DFT results

[DD-RSH-CAM] rutile MgF2 (space group P42/mnm, #136), arsenic-on-magnesium substitution (As_{Mg}): zero-phonon line (ZPL) for hole capture at q = 0 = 9.05 eV, Franck–Condon relaxation energy on hole trapping by the 0 charge state = 2.76 eV, mean phonon energy ħω for hole capture at q = 0 = 46 meV, lower limit on the Huang–Rhys factor for hole capture by a center of charge 0 = 59.6, classical barrier for nonradiative hole capture in charge state 0 = 3.57 eV, emission peak energy for radiative hole capture in charge state 0 = 6.28 eV
[r²SCAN+rVV10 with HSE06 band edges] tungstenite (WS2) (space group P63/mmc, #194), ruthenium-on-tungsten substitution (Ru_{W}): zero-phonon line (ZPL) for electron capture at q = +1 = 1.08 eV, relaxation energy for electron capture in charge state +1 = 0.17 eV, average phonon energy for electron capture in charge state +1 = 21 meV, lower bound to the Huang-Rhys S factor for electron capture at a centre in charge state +1 = 7.8, classical barrier for nonradiative electron capture in the +1 charge state = 1.26 eV, PL band width W(300 K) for electron capture by the +1 state = 0.22 eV
[DD-RSH-CAM] B4C (space group Cm, #8), phosphorus interstitial defect (P_{i}) (remark: a lower state may be missing; this method missed its lab check on levels): zero-phonon line (ZPL) for hole capture at q = -1 = 2.04 eV, Franck–Condon relaxation energy on hole trapping by the -1 charge state = 0.21 eV, mean phonon energy ħω for hole capture at q = -1 = 104 meV, lower limit on the Huang–Rhys factor for hole capture by a center of charge -1 = 2.0, classical barrier for nonradiative hole capture in charge state -1 = 3.95 eV, emission peak energy for radiative hole capture in charge state -1 = 1.83 eV
[r²SCAN with HSE06 band edges] ZnInGaO4 (space group R3m, #160), silver-on-zinc substitution (Ag_{Zn}) (remark: this method missed its lab check on levels): zero-phonon line (ZPL) for electron capture at q = +1 = 1.70 eV, relaxation energy for electron capture in charge state +1 = 0.78 eV, average phonon energy for electron capture in charge state +1 = 63 meV, lower bound to the Huang-Rhys S factor for electron capture at a centre in charge state +1 = 12.2, classical barrier for nonradiative electron capture in the +1 charge state = 0.28 eV, PL band width W(300 K) for electron capture by the +1 state = 0.57 eV
[r²SCAN with HSE06 band edges] anatase TiO2 (space group I41/amd, #141), platinum interstitial defect (Pt_{i}) (remark: a lower state may be missing; an unsure finite-size correction; the carriers may be the host's own; a charge may not be stable): zero-phonon line (ZPL) for electron capture at q = +5 = 3.19 eV, relaxation energy for electron capture in charge state +5 = 0.65 eV, average phonon energy for electron capture in charge state +5 = 76 meV, lower bound to the Huang-Rhys S factor for electron capture at a centre in charge state +5 = 8.5, classical barrier for nonradiative electron capture in the +5 charge state = 2.50 eV, PL band width W(300 K) for electron capture by the +5 state = 0.55 eV
[DFT-HSE06] cubic Y2O3 (space group Ia-3, #206), molybdenum-on-yttrium substitution (Mo_{Y}), on the 8a site with 6 O neighbours at a mean 2.28 Å: zero-phonon line (ZPL) for electron capture at q = +2 = 3.06 eV, relaxation energy for electron capture in charge state +2 = 1.12 eV, average phonon energy for electron capture in charge state +2 = 77 meV, lower bound to the Huang-Rhys S factor for electron capture at a centre in charge state +2 = 14.6, classical barrier for nonradiative electron capture in the +2 charge state = 0.83 eV, free-to-bound emission peak (radiative electron capture, initial q = +2) = 1.93 eV
[DD-RSH-CAM] 3C-SiC (space group F-43m, #216), hafnium-on-carbon substitution (Hf_{C}) (remark: a charge may not be stable): zero-phonon line (ZPL) for hole capture at q = +1 = 1.67 eV, Franck–Condon relaxation energy on hole trapping by the +1 charge state = 0.42 eV, mean phonon energy ħω for hole capture at q = +1 = 49 meV, lower limit on the Huang–Rhys factor for hole capture by a center of charge +1 = 8.6, classical barrier for nonradiative hole capture in charge state +1 = 0.92 eV, emission peak energy for radiative hole capture in charge state +1 = 1.24 eV
[DFT-HSE06] cristobalite-like GeSe2 (space group I-42d, #122), molybdenum-on-germanium substitution (Mo_{Ge}): zero-phonon line (ZPL) for electron capture at q = +1 = 1.66 eV, relaxation energy for electron capture in charge state +1 = 0.30 eV, average phonon energy for electron capture in charge state +1 = 27 meV, lower bound to the Huang-Rhys S factor for electron capture at a centre in charge state +1 = 11.3, classical barrier for nonradiative electron capture in the +1 charge state = 1.52 eV, free-to-bound emission peak (radiative electron capture, initial q = +1) = 1.35 eV
[r²SCAN with HSE06 band edges] MgAl2O4 spinel (space group Fd-3m, #227), nitrogen interstitial defect (N_{i}) (remark: a lower state may be missing): zero-phonon line (ZPL) for hole capture at q = -1 = 3.82 eV, Franck–Condon relaxation energy on hole trapping by the -1 charge state = 1.52 eV, mean phonon energy ħω for hole capture at q = -1 = 78 meV, lower limit on the Huang–Rhys factor for hole capture by a center of charge -1 = 19.4, classical barrier for nonradiative hole capture in charge state -1 = 0.87 eV, emission linewidth at 300 K for hole capture by the -1 charge state = 0.85 eV
[DFT-HSE06] B-Nb2O5 (space group C2/c), interstitial B (remark: a lower state may be missing; this method missed its lab check on levels): zero-phonon line (ZPL) for hole capture at q = +2 = 3.42 eV, Franck–Condon relaxation energy on hole trapping by the +2 charge state = 0.83 eV, mean phonon energy ħω for hole capture at q = +2 = 94 meV, lower limit on the Huang–Rhys factor for hole capture by a center of charge +2 = 8.8, classical barrier for nonradiative hole capture in charge state +2 = 2.04 eV, emission peak energy for radiative hole capture in charge state +2 = 2.60 eV
[DD-RSH-CAM] 2H-MoS2, germanium-on-sulfur substitution (Ge_{S}): zero-phonon line (ZPL) for hole capture at q = -2 = 0.96 eV, Franck–Condon relaxation energy on hole trapping by the -2 charge state = 0.10 eV, mean phonon energy ħω for hole capture at q = -2 = 25 meV, lower limit on the Huang–Rhys factor for hole capture by a center of charge -2 = 4.0, classical barrier for nonradiative hole capture in charge state -2 = 1.87 eV, emission peak energy for radiative hole capture in charge state -2 = 0.86 eV
[DD-RSH-CAM] ceria (CeO2) (space group Fm-3m), interstitial As (remark: a lower state may be missing; this method missed its lab check on levels): zero-phonon line (ZPL) for hole capture at q = +2 = 3.32 eV, Franck–Condon relaxation energy on hole trapping by the +2 charge state = 1.01 eV, mean phonon energy ħω for hole capture at q = +2 = 69 meV, lower limit on the Huang–Rhys factor for hole capture by a center of charge +2 = 14.6, classical barrier for nonradiative hole capture in charge state +2 = 1.32 eV, emission peak energy for radiative hole capture in charge state +2 = 2.31 eV
[DD-RSH-CAM] ordered Ge0.25Si0.75 (space group P-4m2, #115), iron interstitial defect (Fe_{i}), an ordered alloy (remark: a lower state may be missing; a charge may not be stable; this method missed its lab check on levels): zero-phonon line (ZPL) for electron capture at q = +2 = 0.72 eV, relaxation energy for electron capture in charge state +2 = 0.08 eV, average phonon energy for electron capture in charge state +2 = 33 meV, lower bound to the Huang-Rhys S factor for electron capture at a centre in charge state +2 = 2.3, classical barrier for nonradiative electron capture in the +2 charge state = 1.37 eV, free-to-bound emission peak (radiative electron capture, initial q = +2) = 0.65 eV
[r²SCAN+rVV10 with HSE06 band edges] zinc-blende InP (space group F-43m, #216), palladium-on-indium substitution (Pd_{In}): zero-phonon line (ZPL) for hole capture at q = -1 = 0.71 eV, Franck–Condon relaxation energy on hole trapping by the -1 charge state = 0.08 eV, emission linewidth at 300 K for hole capture by the -1 charge state = 0.15 eV
[r²SCAN with HSE06 band edges] α-Al2O3 (space group R-3c), Pb on Al's site (remark: this method missed its lab check on levels): zero-phonon line (ZPL) for hole capture at q = 0 = 4.11 eV, Franck–Condon relaxation energy on hole trapping by the 0 charge state = 1.25 eV, mean phonon energy ħω for hole capture at q = 0 = 75 meV, lower limit on the Huang–Rhys factor for hole capture by a center of charge 0 = 16.7, classical barrier for nonradiative hole capture in charge state 0 = 1.64 eV, emission linewidth at 300 K for hole capture by the 0 charge state = 0.76 eV
[DD-RSH-CAM] tetragonal BaTiO3 (space group P4mm), interstitial Zn (remark: the perfect host is probably unstable at 0 K; a lower state may be missing; this method missed its lab check on levels): zero-phonon line (ZPL) for hole capture at q = +1 = 3.86 eV, Franck–Condon relaxation energy on hole trapping by the +1 charge state = 1.04 eV, mean phonon energy ħω for hole capture at q = +1 = 87 meV, lower limit on the Huang–Rhys factor for hole capture by a center of charge +1 = 11.8, classical barrier for nonradiative hole capture in charge state +1 = 1.93 eV, emission peak energy for radiative hole capture in charge state +1 = 2.83 eV
[r²SCAN with HSE06 band edges + a polaron self-interaction correction] sphalerite ZnSe, copper-on-zinc substitution (Cu_{Zn}) (remark: this method missed its lab check on levels): zero-phonon line (ZPL) for electron capture at q = 0 = 1.30 eV, relaxation energy for electron capture in charge state 0 = 0.21 eV, average phonon energy for electron capture in charge state 0 = 22 meV, lower bound to the Huang-Rhys S factor for electron capture at a centre in charge state 0 = 9.8, classical barrier for nonradiative electron capture in the 0 charge state = 1.40 eV, PL band width W(300 K) for electron capture by the 0 state = 0.25 eV
[DFT-HSE06] ordered Ga0.125Al0.875N (space group Cm, #8), cobalt interstitial defect (Co_{i}), an ordered alloy (remark: a lower state may be missing; this method missed its lab check on levels): zero-phonon line (ZPL) for electron capture at q = +2 = 3.94 eV, relaxation energy for electron capture in charge state +2 = 0.78 eV, free-to-bound emission peak (radiative electron capture, initial q = +2) = 3.16 eV, PL band width W(300 K) for electron capture by the +2 state = 0.61 eV
[DFT-HSE06] B3 AlSb, chromium-on-aluminum substitution (Cr_{Al}) (remark: this method missed its lab check on levels): zero-phonon line (ZPL) for electron capture at q = 0 = 1.21 eV, relaxation energy for electron capture in charge state 0 = 0.15 eV, average phonon energy for electron capture in charge state 0 = 28 meV, lower bound to the Huang-Rhys S factor for electron capture at a centre in charge state 0 = 5.2, classical barrier for nonradiative electron capture in the 0 charge state = 1.92 eV, free-to-bound emission peak (radiative electron capture, initial q = 0) = 1.06 eV
[r²SCAN with HSE06 band edges] ferroelectric orthorhombic ZrO2, carbon-on-oxygen substitution (C_{O}), on the 4a site with 3 Zr + 1 O neighbours at a mean 2.23 Å (remark: a charge may not be stable): zero-phonon line (ZPL) for hole capture at q = +2 = 2.78 eV, Franck–Condon relaxation energy on hole trapping by the +2 charge state = 1.21 eV, emission linewidth at 300 K for hole capture by the +2 charge state = 0.71 eV
[DD-RSH-CAM] ordered In0.75Al0.25As (space group P-43m, #215), chromium-on-aluminum substitution (Cr_{Al}), an ordered alloy (remark: this method missed its lab check on levels): zero-phonon line (ZPL) for electron capture at q = 0 = 0.78 eV, relaxation energy for electron capture in charge state 0 = 0.19 eV, average phonon energy for electron capture in charge state 0 = 22 meV, lower bound to the Huang-Rhys S factor for electron capture at a centre in charge state 0 = 8.8, classical barrier for nonradiative electron capture in the 0 charge state = 0.44 eV, free-to-bound emission peak (radiative electron capture, initial q = 0) = 0.59 eV
[DFT-HSE06] zinc-blende AlAs, germanium-on-aluminum substitution (Ge_{Al}) (remark: this method missed its lab check on levels): zero-phonon line (ZPL) for hole capture at q = 0 = 1.85 eV, Franck–Condon relaxation energy on hole trapping by the 0 charge state = 0.23 eV, mean phonon energy ħω for hole capture at q = 0 = 35 meV, lower limit on the Huang–Rhys factor for hole capture by a center of charge 0 = 6.7, classical barrier for nonradiative hole capture in charge state 0 = 2.82 eV, emission peak energy for radiative hole capture in charge state 0 = 1.62 eV
[DFT-HSE06] beta-Si3N4 (space group P63/m, #176), iron-on-silicon substitution (Fe_{Si}) (remark: this method missed its lab check on levels): zero-phonon line (ZPL) for hole capture at q = -2 = 3.70 eV, Franck–Condon relaxation energy on hole trapping by the -2 charge state = 0.62 eV, mean phonon energy ħω for hole capture at q = -2 = 114 meV, lower limit on the Huang–Rhys factor for hole capture by a center of charge -2 = 5.4, classical barrier for nonradiative hole capture in charge state -2 = 3.87 eV, emission peak energy for radiative hole capture in charge state -2 = 3.09 eV
[r²SCAN with HSE06 band edges] diamond cubic Si (space group Fd-3m), Ag on Si's site: zero-phonon line (ZPL) for electron capture at q = +1 = 0.71 eV